DFT results

Q: What does r²SCAN+rVV10 give for In6 S2 Se3 [#166]?
A: The formation energy from the elements is -0.53 eV per atom.

Q: What does r²SCAN give for CaMnSb2 [P4/nmm]?
A: The formation energy from the elements is -0.70 eV per atom.

Q: What does r²SCAN+U give for CaLaFeTaO6 [Pc] (remark: without scattering by spins)?
A: The r2SCAN+U phonon thermal conductivity in the a direction at 300 K from Boltzmann transport theory is 2.97 W/(m·K), the lattice thermal conductivity along the b axis at 300 K (BTE, r2SCAN+U) is 2.51 W/(m·K), the κ_L along c at 300 K (r2SCAN+U, phonon BTE) is 2.88 W/(m·K), the phonon thermal conductivity κ_ph in the direction where it is highest, from the Boltzmann equation with r2SCAN+U at 300 K is 3.33 W/(m·K) and the orientation-averaged κ_ph at 300 K with all elements monoisotopic (Boltzmann transport, r2SCAN with a Hubbard U correction) is 2.89 W/(m·K).

Task: estimate the r²SCAN+rVV10 result for Al1 Ga2 N3 [#44].
Answer: formation energy from the elements -1.01 eV per atom

Task: estimate the r²SCAN+rVV10 result for As1 Mn1 Ni5 [#123].
Answer: ρ 8.46 g cm⁻³, signed distance to the hull of all other phases (positive above) 51 meV/atom, atomization energy per atom 4.61 eV per atom and density of states at the Fermi energy 0.65 per eV per atom

Task: estimate the r²SCAN+rVV10 result for Sc2NiAs [P21/m].
Answer: formation energy from the elements -0.98 eV per atom

Task: estimate the r²SCAN+rVV10 result for As2 Ga4 Ge1 Te1 [#121].
Answer: V/N 24.3 Å^3/atom

Task: estimate the GGA-PBEsol result for MnRh [Pm-3m].
Answer: mean spin polarization of the phonon-limited electrical conductivity -6 %, phonon-limited current spin polarization P, maximized over direction 6 %, abs(mean current spin polarization), e–ph scattering only 6 % and phonon-limited electrical resistivity at 300 K in the lowest-resistivity direction 6.60 uOhm cm

Q: What does r²SCAN+U+rVV10 give for LiCuO [I4/mmm]?
A: The net magnetization is 0.00 μB/atom.

Q: What does r²SCAN give for the Hf1 Sc1 Sn1 (10-10) surface [#194]?
A: The electron work function is 3.59 eV.

Q: What does r²SCAN give for TbNi2Si2 [I4/mmm]?
A: The blueshift of the highest-frequency Raman-active mode under 1% linear compression is 26.5 cm^-1.

Q: What does r²SCAN give for the (112) surface of tetragonal CaTiO3 [I4/mcm]?
A: The surface formation energy is 1.19 J m-2.

Task: estimate the r²SCAN, from the optical spectrum result for C3 N4 Ti8 [#12].
Answer: Drude plasma frequency 3.70 eV

Task: estimate the r²SCAN+U result for ScV2O6 [Cm].
Answer: ρ 4.15 g cm⁻³ and signed distance to the hull of all other phases (positive above) 83 meV/atom

Q: What does r²SCAN+rVV10 give for the La2 S2 Se1 (0001) surface [#164]?
A: The surface formation energy is 0.58 J m-2.

Q: What does r²SCAN give for Sb2 Ti1 [#140]?
A: The intermediate-to-maximum principal plasma frequency ratio is 0.91, the planar-surface α_s is 45 %, the luminous transmittance in daylight (10 nm film) is 16 %, the LSPR quality factor −ε′/ε″ (λ = 633 nm) is 0.00, the optical reflectivity at a wavelength of 633 nm is 58 % and the variation of reflectance R with polarisation at 633 nm is 9 points.

Q: What does r²SCAN+rVV10 give for the Ca2 Ga2 H2 O8 Si1 (1 0 0) surface [#121]?
A: The surface formation energy is 1.14 J m-2.

Q: What does perturbation theory (r²SCAN) give for Cu2 K1 Nb1 Se4 [#40]?
A: The ε_∞ (AMSET input) is 5.7.

Task: estimate the r²SCAN result for the K4 O5 Os1 (0 0 1) surface [#5].
Answer: surface formation energy 0.37 J m-2

Q: What does r²SCAN give for Cs1 La1 S2 [#166]?
A: The lattice thermal conductivity κ_a at 300 K from r2SCAN BTE calculations is 3.16 W/(m·K), the lattice thermal cond. κ_latt ∥ b (T = 300 K, r2SCAN, Boltzmann eq.) is 3.16 W/(m·K), the phonon thermal conductivity along the c axis at 300 K from r2SCAN Boltzmann transport calculations is 2.04 W/(m·K), the phonon MFP at 50% of cumulative κ_L at 300 K from the Boltzmann transport equation with r2SCAN is 17.4 nm, the direction-averaged phonon thermal conductivity of the isotopically pure crystal at 300 K from the Boltzmann transport equation with r2SCAN is 2.79 W/(m·K) and the four-phonon contribution to the total scattering rate of heat-carrying phonons at 300 K (BTE, r2SCAN) is 12.6 %.

Task: estimate the r²SCAN result for Co5 Si3 [#193].
Answer: net magnetization 0.59 μB/atom

Q: What does HSE give for Fe9 O10 [#2]?
A: The theoretical lowest direct bandgap is 1.82 eV, the ρ is 5.62 g cm⁻³ and the signed distance to the hull of all other phases (positive above) is 37 meV/atom.

Task: estimate the PBEsol, of the electrons alone, at long wavelengths result for Bi2 O6 W1 [#29].
Answer: RI 2.531 and optical birefringence 0.043

Task: estimate the r²SCAN result for the Ca1 Te4 Y2 (0 0 1) surface [#10].
Answer: surface formation energy 0.42 J m-2